Compound, Method, Remark, Result
BaMoO3(100) (Pm-3m)/LaRu2(100) (Fd-3m) junction, r2SCAN+rVV10, -, work of separation 2.68 J m⁻²; shortest interatomic distance across the interface 2.07 Å; contact potential V_c -0.71 eV
FePt(101) (P4/mmm)/RbPrSe2(10-14) (R-3m) junction, r2SCAN+rVV10, this method failed a lab check: work of separation, work of separation 1.32 J m⁻²